DFT results

Crystal & Case & Theory & Remark & Result \\
\hline
amorphous In-Ga-Zn-O (In:Ga:Zn = 1:2:1) & hydroxyl's O at interstitial H (charge +1) & LAK on r2SCAN geometries & such values missed their lab check; a learned potential made the glass; some sites include a lasting rearrangement of the glass & average magnitude of C_Q = e²qQ/h for ¹⁷O across 32 sites 6.15 MHz; smallest absolute ¹⁷O NQCC (C_Q) of 32 oxygen sites 4.68 MHz; max abs(C_Q) of ¹⁷O over 32 sites 7.61 MHz; ¹⁷O NQCC (C_Q) magnitude scatter (1σ, N = 32 sites) 0.84 MHz; mean ¹⁷O abs(C_Q), 8 sites bonded to 2 Ga 6.65 MHz; ¹⁷O C_Q magnitude (mean of the 5 sites with 1 Ga and 1 Zn neighbors) 6.00 MHz \\
amorphous Ga-Zn oxide (Ga:Zn = 5:1) & O atom (of those within 4 Å) whose 1s level changes most at an O vacancy (charge +2) & HSE06 on r2SCAN geometries & such values missed their lab check; a learned potential made the glass; some sites include a lasting rearrangement of the glass & ¹⁷O C_Q magnitude (mean of the 5 sites with 3 Ga and 1 Zn neighbors) 3.17 MHz \\